First-principles data

transition-state theory on r2SCAN+rVV10 gives the reaction LaCp3 → C15H14La* + H* (by C-H scission; LaCp3 = tris(cyclopentadienyl)lanthanum) at a full inhibitor layer of (dimethylamino)trimethylsilane (bound by SiMe3(NMe2) → SiC5H14N* + ½ H2; 2.0 per nm²), less one molecule per cell, on bare W(110) (1.48 nm² cell, gas at 10 Pa) (remark: not checked against measurements; a higher saddle may lie on the way; an unconfirmed saddle; with estimated vibrations) a log10 of the net rate per site in s⁻¹ at 150 °C, ignoring competing reactions of 4.1, a log10 of the net rate per site in s⁻¹ at 250 °C, ignoring competing reactions of 4.1 and a log10 of the net rate per site in s⁻¹ at 350 °C, ignoring competing reactions of 4.1.

transition-state theory on rev-vdW-DF2//r2SCAN+rVV10 predicts that the reaction MoCl5 → MoCl4* + Cl* (opening one of the surface's Si-O bonds) on α-cristobalite SiO2(101) with 4.9 OCH3 per nm² (1.63 nm² cell, gas at 10 Pa) (remark: this method missed its lab check on sticking probabilities; a lower path may exist; the product can fall back, so it assumes a further step that takes 1 s; with estimated vibrations) has a log10 of the net rate per site in s⁻¹ at 150 °C, ignoring competing reactions of -30.9, a log10 of the net rate per site in s⁻¹ at 250 °C, ignoring competing reactions of -27.7, a log10 of the net rate per site in s⁻¹ at 350 °C, ignoring competing reactions of -25.7 and a log10 of the net rate per site in s⁻¹ at 450 °C, ignoring competing reactions of -24.2.

transition-state theory on optB88-vdW//r2SCAN+rVV10 gives the reaction CoCp2 → C10H9Co* + H* (by C-H scission; CoCp2 = bis(cyclopentadienyl)cobalt) at a full inhibitor layer of acetylacetone (enol) (bound by Hacac → C5H7O2* + ½ H2; 2.5 per nm²), less one molecule per cell, on clean ruthenium (0001) surface (1.57 nm² cell, gas at 10 Pa) (remark: not checked against measurements; with estimated vibrations) an Arrhenius activation energy at 250 °C, relative to the adsorbed state of 0.15 eV, a log10(k/s⁻¹) from the adsorbed state at 250 °C of 10.3, a lg(k_rev/s⁻¹), T = 250 °C of 10.5 and a log10 of the reactive sticking coefficient at 250 °C of 0.0.

transition-state theory on rev-vdW-DF2//r2SCAN+rVV10 gives the reaction Si(NCO)4 → Si(NCO)3* + NCO* at a full inhibitor layer of aniline (bound by aniline → C6H6N* + ½ H2; 5.4 per nm²), less one molecule per cell, on clean copper (111) surface (1.48 nm² cell, gas at 10 Pa) (remark: not checked against measurements; a higher saddle may lie on the way; a surface atom is drawn up, over an unknown barrier; an unconfirmed saddle; the product can fall back, so it assumes a further step that takes 1 s; with estimated vibrations) a log10 of the net rate per site in s⁻¹ at 150 °C, ignoring competing reactions of -35.3, a log10 of the net rate per site in s⁻¹ at 250 °C, ignoring competing reactions of -31.3 and a log10 of the net rate per site in s⁻¹ at 350 °C, ignoring competing reactions of -28.6.